Computed values

Task: estimate the a collision-limit estimate on CCSD(T)//PBE0-D3(BJ) result for the gas-phase reaction Si(NMe2)2(OH)2 → Si(NMe2)2(OH) + OH (remark: not checked against measurements).
Answer: log10 of an upper bound on the high-pressure rate constant in s⁻¹ (200 °C) -43.5, log10 of an upper bound on the high-pressure rate constant in s⁻¹ (300 °C) -32.6 and log10 of an upper bound on the high-pressure rate constant in s⁻¹ (400 °C) -25.0

Q: What does a collision-limit estimate on ωB97M-V//PBE0-D3(BJ) give for the gas-phase reaction Se(nPr)Cl → SeCl + nPr (remark: not checked against measurements)?
A: The log10 of an upper bound on the high-pressure rate constant in s⁻¹ (200 °C) is -9.5, the log10 of an upper bound on the high-pressure rate constant in s⁻¹ (300 °C) is -4.5 and the log10 of an upper bound on the high-pressure rate constant in s⁻¹ (400 °C) is -1.1.

Task: estimate the a collision-limit estimate on CCSD(T)//PBE0-D3(BJ) result for the gas-phase reaction SiMe3(NHMe) → SiMe3 + NHMe (remark: not checked against measurements).
Answer: log10 of an upper bound on the high-pressure rate constant in s⁻¹ (200 °C) -28.0, log10 of an upper bound on the high-pressure rate constant in s⁻¹ (300 °C) -19.9 and log10 of an upper bound on the high-pressure rate constant in s⁻¹ (400 °C) -14.1

Q: What does a collision-limit estimate on PBE0-D3(BJ) give for the gas-phase reaction BMe2(acac) → BMe2 + acac (acac: acetylacetonato) (remark: not checked against measurements)?
A: The log10 of an upper bound on the high-pressure rate constant in s⁻¹ (200 °C) is -37.3, the log10 of an upper bound on the high-pressure rate constant in s⁻¹ (300 °C) is -27.1 and the log10 of an upper bound on the high-pressure rate constant in s⁻¹ (400 °C) is -19.8.

Q: What does a collision-limit estimate on ωB97M(2)//PBE0-D3(BJ) give for the gas-phase reaction MgCp2(NHMe2) → MgCp2 + HNMe2 (remark: not checked against measurements; at the collision or kT/h limit)?
A: The log10 of an upper bound on the high-pressure rate constant in s⁻¹ (300 °C) is 13.1.

Task: estimate the a collision-limit estimate on ωB97M(2)//PBE0-D3(BJ) result for the gas-phase reaction Re(CO)4 → Re(CO)3 + CO (remark: not checked against measurements).
Answer: log10 of an upper bound on the high-pressure rate constant in s⁻¹ (200 °C) -4.3, log10 of an upper bound on the high-pressure rate constant in s⁻¹ (300 °C) -0.4 and log10 of an upper bound on the high-pressure rate constant in s⁻¹ (400 °C) 2.4

Task: estimate the a collision-limit estimate on r²SCAN-D4//PBE0-D3(BJ) result for the gas-phase reaction Zr(NMe2)3(Me-amd) → Zr(NMe2)2(Me-amd) + NMe2 (Me-amd: N,N'-dimethylacetamidinato) (remark: not checked against measurements).
Answer: log10 of an upper bound on the high-pressure rate constant in s⁻¹ (200 °C) -15.9, log10 of an upper bound on the high-pressure rate constant in s⁻¹ (300 °C) -9.7 and log10 of an upper bound on the high-pressure rate constant in s⁻¹ (400 °C) -5.3

Task: estimate the a collision-limit estimate on ωB97M(2)//PBE0-D3(BJ) result for the gas-phase reaction [Al(SH)3]2 → 2 Al(SH)3 (remark: not checked against measurements).
Answer: log10 of an upper bound on the high-pressure rate constant in s⁻¹ (200 °C) 4.0, log10 of an upper bound on the high-pressure rate constant in s⁻¹ (300 °C) 6.6 and log10 of an upper bound on the high-pressure rate constant in s⁻¹ (400 °C) 8.5

Task: estimate the a collision-limit estimate on PBE0-D3(BJ) result for the gas-phase reaction MoCp(allyl)(CO)2 → MoCp(CO)2 + allyl (remark: not checked against measurements; a ground state's spin is unsure).
Answer: log10 of an upper bound on the high-pressure rate constant in s⁻¹ (200 °C) -15.8, log10 of an upper bound on the high-pressure rate constant in s⁻¹ (300 °C) -9.5 and log10 of an upper bound on the high-pressure rate constant in s⁻¹ (400 °C) -5.1

Q: What does a collision-limit estimate on r²SCAN-D4//PBE0-D3(BJ) give for the gas-phase reaction [La(NH2)3]2 → 2 La(NH2)3 (remark: not checked against measurements)?
A: The log10 of an upper bound on the high-pressure rate constant in s⁻¹ (200 °C) is -4.5, the log10 of an upper bound on the high-pressure rate constant in s⁻¹ (300 °C) is -0.4 and the log10 of an upper bound on the high-pressure rate constant in s⁻¹ (400 °C) is 2.5.

Q: What does a collision-limit estimate on CCSD(T)//PBE0-D3(BJ) give for the gas-phase reaction Ti(iPr)(NMe2)3 → Ti(NMe2)3 + iPr (remark: not checked against measurements)?
A: The log10 of an upper bound on the high-pressure rate constant in s⁻¹ (200 °C) is -7.9, the log10 of an upper bound on the high-pressure rate constant in s⁻¹ (300 °C) is -3.1 and the log10 of an upper bound on the high-pressure rate constant in s⁻¹ (400 °C) is 0.3.

Q: What does a collision-limit estimate on ωB97M-V//PBE0-D3(BJ) give for the gas-phase reaction Ir(MeCp)(C2H4)2 → Ir(C2H4)2 + MeCp (remark: not checked against measurements)?
A: The log10 of an upper bound on the high-pressure rate constant in s⁻¹ (200 °C) is -17.7, the log10 of an upper bound on the high-pressure rate constant in s⁻¹ (300 °C) is -11.0 and the log10 of an upper bound on the high-pressure rate constant in s⁻¹ (400 °C) is -6.3.

Task: estimate the a collision-limit estimate on ωB97M(2)//PBE0-D3(BJ) result for the gas-phase reaction Ir(iPr-amd)(cod) → Ir(iPr-amd) + cod (cod: 1,5-cyclooctadiene, iPr-amd: N,N'-diisopropylacetamidinato) (remark: not checked against measurements).
Answer: log10 of an upper bound on the high-pressure rate constant in s⁻¹ (200 °C) -33.4, log10 of an upper bound on the high-pressure rate constant in s⁻¹ (300 °C) -23.8 and log10 of an upper bound on the high-pressure rate constant in s⁻¹ (400 °C) -17.1

Q: What does a collision-limit estimate on ωB97M(2)//PBE0-D3(BJ) give for the gas-phase reaction Ti(OMe)4(py) → Ti(OMe)4 + pyridine (py: pyridine) (remark: not checked against measurements)?
A: The log10 of an upper bound on the high-pressure rate constant in s⁻¹ (200 °C) is 12.7.

Q: What does a collision-limit estimate on PBE0-D3(BJ) give for the gas-phase reaction CBr2 → CBr + Br (remark: not checked against measurements)?
A: The log10 of an upper bound on the high-pressure rate constant in s⁻¹ (200 °C) is -13.3, the log10 of an upper bound on the high-pressure rate constant in s⁻¹ (300 °C) is -8.2 and the log10 of an upper bound on the high-pressure rate constant in s⁻¹ (400 °C) is -4.6.

Task: estimate the a collision-limit estimate on ωB97M(2)//PBE0-D3(BJ) result for the gas-phase reaction SnMe3(NEt2) → SnMe3 + NEt2 (remark: not checked against measurements).
Answer: log10 of an upper bound on the high-pressure rate constant in s⁻¹ (200 °C) -10.4, log10 of an upper bound on the high-pressure rate constant in s⁻¹ (300 °C) -5.2 and log10 of an upper bound on the high-pressure rate constant in s⁻¹ (400 °C) -1.6